HSE06-D3(BJ)//r2SCAN+rVV10 predicts that the etch step Br2(g) → Br (on 1 O) + Br (on 2 Zr), with the surface's O-Zr and Zr-O formed, and O-Zr and Zr-O parted (Br2 breaking its Br-Br bond) on bare monoclinic ZrO2(001) (1.07 nm² cell) (remark: not checked against measurements; a higher saddle may lie on the way; the saddle covers only a later part of the step; the saddle covers only part of the step; the saddle may be that of another motion; the surface is metastable, as it has a lower form) has an activation energy of the reverse reaction of 0.18 eV.
rev-vdW-DF2//r2SCAN+rVV10 predicts that the etch step (*Ge)3GeBr + H2O(g) → (*Ge)2GeBr(OH) + *GeH (H2O breaking the Ge-Ge back bond) on Ge(111):Br with one Br per top Ge (surface area of 1.25 nm² per cell) (remark: r2SCAN+rVV10 missed its lab check on barriers) has an E(TS) − E(adsorbed state) of 2.55 eV, a ΔETS (relative to the separated reactants) of 2.43 eV, an activation energy of the reverse reaction of 1.09 eV and an overall activation energy, taken as the largest climb from any state to a later one of 2.55 eV.
PBEsol gives molybdenum atoms randomly occupying titanium lattice sites in titanium mononitride (Fm-3m) (6% of Ti sites, equivalent to 2.9 per 100 total lattice sites) a ρ of 5.73 g/cc and a volume dilatation referred to a perfect lattice of as many sites (uncertain by no less than 0.5 percentage points) of 0.3 %.
HSE06 + one-dimensional multiphonon theory gives a vacancy of P in zinc-blende GaP (F-43m) (net spin 1 μB at charge 0 and 0 μB at charge -1) (remark: one charge is never the lowest (negative U); from an extrapolated curve; other routes probably dominate; such values missed their lab check badly, and real capture can be far faster) a direct nonradiative multiphonon hole capture cross section at T = 300 K, initial charge state -1 of 4.3e-17 cm², a direct nonradiative multiphonon hole capture cross section at T = 150 K, initial charge state -1 of 2.1e-18 cm², a direct nonradiative multiphonon hole capture cross section at T = 450 K, initial charge state -1 of 2.7e-16 cm², a hole capture coefficient Cp at 300 K by direct multiphonon capture, initial charge state -1 of 6.1e-10 cm³/s and an Ea(σp) near 300 K, q = -1 before capture of 0.12 eV.
LAK + Landauer transport gives the C_Si substitutional defect at the (111) twin boundary of MnP-type NiSi (areal solute density 2.63 atoms/nm²) (remark: the same calculation in r2SCAN missed its lab check on pure metals' clean boundaries; the functionals differ widely on the added resistance; may not be converged) a solute-induced increase in specific grain boundary resistance of 0.070 fΩ m², a Sharvin-corrected specific resistance of 1.70 fΩ m², a mean reflection coefficient for electrons of 50.7 % and a Landauer conductance per unit cross-sectional area of 0.2992 ×10¹⁵ S/m².
RPBE//r2SCAN+rVV10 gives the reaction O-H* + ZrI4 → O-ZrI3* + HI (first ligand exchange) on hydroxylated monoclinic HfO₂(-111) surface bearing 2.3 terminal OH and 2.3 bridging OH per nm² (in-plane supercell area of 1.31 nm²) (remark: r2SCAN+rVV10 missed its lab check on barriers; other bonds change too) a forward activation energy Ea (from the initial state) of 0.81 eV, a ΔETS (vs. separated reactants) of 0.67 eV, an Eb,rev from an intermediate state of 0.94 eV and an overall energy barrier including desorption (largest rise from any state to a subsequent one) of 0.81 eV.
rev-vdW-DF2 predicts that an ordered monolayer of the sulfonic acid C6H6O3S (R-SO3H → RSO3* + H*, R = phenyl, H* on a surface anion) on bare rutile GeO2(110) (4.2 molecules per nm², 3 per cell) (remark: this kind of calculation missed its lab check; sensitive to the slab's thickness; such tilts were far too large; not every molecule is bonded to the surface; protons moved, so the layer isn't quite the equation's product) has an average tail tilt angle from the surface normal of 36 °.
HSE06-D3(BJ)//r2SCAN+rVV10 gives the etch step *AsH2 + *AsH → *As + AsH3(g) (AsH3 forming from AsH2 and a neighbouring AsH; once the site has reacted with 3 HBr) on bare InAs(110) (1.57 nm² cell) (remark: not checked against measurements; a better way to the gas may need less; includes a rearrangement after desorption) an energy to desorb the gaseous product of 0.06 eV.